Calculated properties

When BaHgS₂ [Pmc2₁] is calculated with r2SCAN+rVV10, the magnetic moment is 0.0 Bohr magnetons per atom.
When lithium zinc thiophosphate (LiZnPS₄) [I4̄] is calculated with r2SCAN+rVV10, the magnetic moment is 0.0 Bohr magnetons per atom.
When Br₄NNbPt [P4] is calculated with r2SCAN+rVV10, the magnetic moment is 0.0 Bohr magnetons per atom.
We ran r2SCAN+rVV10 on Au₂K₆O₄Si [F4̄3m] and found that its magnetic moment is 0.0 Bohr magnetons per atom.
We ran r2SCAN on Nb₅Sb₂Te₂ [C2/m] and found that its magnetic moment is 0.0 Bohr magnetons per atom.
We ran r2SCAN+rVV10 on B₂O₆Te [P3̄] and found that its magnetic moment is 0.0 Bohr magnetons per atom.
We ran r2SCAN on FeLuNbRu [F4̄3m] and found that its magnetic moment is 0.0 Bohr magnetons per atom.
When CoI₁₂La₇ [P1̄] is calculated with r2SCAN (remark: the magnetic order is undecided), the magnetic moment is 0.1 Bohr magnetons per atom.
We ran r2SCAN on As₃SiY₄ [Pm3̄m] and found that its magnetic moment is 0.0 Bohr magnetons per atom.
When Re2BeB [Cmcm] is calculated with r2SCAN, the magnetic moment is 0.0 Bohr magnetons per atom.
When AsGeSe [P3̄m1] is calculated with r2SCAN+rVV10, the magnetic moment is 0.0 Bohr magnetons per atom.
When AgHg₂ITe₂ [Cm] is calculated with r2SCAN, the magnetic moment is 0.0 Bohr magnetons per atom.
We ran r2SCAN on Li2BiInS4 [Imma] and found that its magnetic moment is 0.0 Bohr magnetons per atom.
When FeOCl-type zirconium nitride bromide is calculated with r2SCAN+rVV10, the magnetic moment is 0.0 Bohr magnetons per atom.
We ran r2SCAN on Nb₂Ta [I4/mmm] and found that its magnetic moment is 0.0 Bohr magnetons per atom.
When KLiO [P6₃/mmc] is calculated with HSE06, the magnetic moment is 0.0 Bohr magnetons per atom.